* RbP15 in P-1: r2SCAN+rVV10 avg. Bader vol. (Rb) 28.3 Å³, avg. Bader vol. (P) 23.2 Å³